Computed values

[BEEF-vdW] AlRu7 (space group P2/m): D(E) averaged from about 0.2 eV below to about 0.2 eV above EF = 1.129 states/eV per atom
[DFT (LDA)] La2AgAuIn4 intermetallic (space group Amm2, no. 38): D(E) averaged from about 0.2 eV below to about 0.2 eV above EF = 0.478 states/eV per atom
[hybrid DFT (HSE06)] Ba2PtCu intermetallic (space group R3m, no. 160), -2.25% biaxial strain in the (0001) plane: D(E) averaged from about 0.2 eV below to about 0.2 eV above EF = 0.794 states/eV per atom, mean Fermi velocity ⟨vF⟩ = 3.666 10⁵ m/s, energy difference ΔE with respect to the unstrained lattice = 9.516 meV/atom, mean biaxial stress (tension positive) = -1.790 GPa
[DFT-PBEsol] GeSb2Te4 (space group R-3m, no. 166), +1.5% biaxial strain in the (0001) plane: D(E) averaged from about 0.2 eV below to about 0.2 eV above EF = 0.388 states/eV per atom, mean biaxial stress (tension positive) = 0.831 GPa
[SCAN] ZrPdAuIn intermetallic (space group F-43m, no. 216): D(E) averaged from about 0.2 eV below to about 0.2 eV above EF = 0.413 states/eV per atom, mean Fermi velocity ⟨vF⟩ = 6.376 10⁵ m/s
[WC] YRu2Cd3 (space group P6/mmm): D(E) averaged from about 0.2 eV below to about 0.2 eV above EF = 1.044 states/eV per atom
[PBEsol+SOC] TaAl8 intermetallic (space group I4/mmm, no. 139), on the lattice of CrAl8: D(E) averaged from about 0.2 eV below to about 0.2 eV above EF = 0.536 states/eV per atom
[DFT (LDA)] MnNbZn6 intermetallic (space group P4/mmm, no. 123): D(E) averaged from about 0.2 eV below to about 0.2 eV above EF = 0.416 states/eV per atom, electron spin polarization in an energy window around EF = -20.30 %, largest on-site spin moment = 2.447 μB
[DFT (r2SCAN)] lutetium manganese ruthenium germanide LuMnRuGe2 (space group I-4m2, no. 119): D(E) averaged from about 0.2 eV below to about 0.2 eV above EF = 0.323 states/eV per atom, electron spin polarization in an energy window around EF = 12.23 %, largest on-site spin moment = 3.195 μB
[vdW-DF2] SnPdTe3Se (space group P3m1, no. 156): D(E) averaged from about 0.2 eV below to about 0.2 eV above EF = 0.438 states/eV per atom
[WC] Nb6Cr2Sn intermetallic (space group Imm2, no. 44), -3% biaxial strain in the (001) plane: D(E) averaged from about 0.2 eV below to about 0.2 eV above EF = 1.037 states/eV per atom
[DFT-PBEsol] Au4Ag4Cd intermetallic (space group I4/mmm, no. 139): D(E) averaged from about 0.2 eV below to about 0.2 eV above EF = 0.274 states/eV per atom
[DFT-PBEsol] ordered TiS0.5Se1.5, 2D sheet: D(E) averaged from about 0.2 eV below to about 0.2 eV above EF = 0.278 states/eV per atom
[rMS-RPBEl] TaNbNiAl intermetallic (space group F-43m, no. 216), on the lattice of TaMoNiAl: D(E) averaged from about 0.2 eV below to about 0.2 eV above EF = 1.310 states/eV per atom, mean Fermi velocity ⟨vF⟩ = 2.347 10⁵ m/s, largest on-site spin moment = 0.002 μB
[DFT-PBEsol] Lu2PN2 (space group I4/mmm, no. 139): D(E) averaged from about 0.2 eV below to about 0.2 eV above EF = 0.383 states/eV per atom
[DFT-PBEsol] Ta3MoN2 (space group P3m1), -1.5% biaxial strain in the (0001) plane: D(E) averaged from about 0.2 eV below to about 0.2 eV above EF = 0.496 states/eV per atom, energy difference ΔE with respect to the unstrained lattice = 5.435 meV/atom, mean biaxial stress (tension positive) = -4.309 GPa
[DFT-PBEsol] chromium cobalt germanide CrCo2Ge (space group P4/mmm, no. 123), at 4 GPa: D(E) averaged from about 0.2 eV below to about 0.2 eV above EF = 0.489 states/eV per atom, mean Fermi velocity ⟨vF⟩ = 2.469 10⁵ m/s, electron spin polarization in an energy window around EF = 87.81 %, largest on-site spin moment = 2.054 μB
[DFT (r2SCAN)] zirconium oxide Zr3O (space group P6322, no. 182), at 20 GPa: D(E) averaged from about 0.2 eV below to about 0.2 eV above EF = 0.537 states/eV per atom
[SOGGA] hafnium molybdenum selenide Hf2MoSe6 (space group C2/m, no. 12): D(E) averaged from about 0.2 eV below to about 0.2 eV above EF = 0.495 states/eV per atom, electron spin polarization in an energy window around EF = 33.35 %, largest on-site spin moment = 1.060 μB
[DFT (r2SCAN)] chromium silicide CrSi (space group P21/c, no. 14), -3% uniaxial strain along [100]: D(E) averaged from about 0.2 eV below to about 0.2 eV above EF = 0.564 states/eV per atom, energy difference ΔE with respect to the unstrained lattice = 12.89 meV/atom, applied uniaxial stress (σ > 0 for tension) = -11.93 GPa
[r2SCAN+rVV10] HfMoSi3C5 (space group P3m1, no. 156) (remark: doubtful: the average over energy may be far from the value at the Fermi level itself, and can even change the other way): D(E) averaged from about 0.2 eV below to about 0.2 eV above EF = 0.348 states/eV per atom
[DFT (LDA)] hafnium nickel sulfide HfNi4S4 (space group I-42m, no. 121): D(E) averaged from about 0.2 eV below to about 0.2 eV above EF = 0.846 states/eV per atom
[r2SCAN-L] Hf4MnRh3 intermetallic (space group P4/mmm, no. 123), +0.8% uniaxial strain along [110]: D(E) averaged from about 0.2 eV below to about 0.2 eV above EF = 0.601 states/eV per atom
[optB88-vdW] VCo6Ge (space group P4/mmm), -1.5% biaxial strain in the (001) plane: D(E) averaged from about 0.2 eV below to about 0.2 eV above EF = 1.275 states/eV per atom, electron spin polarization in an energy window around EF = -35.18 %, largest on-site spin moment = 1.282 μB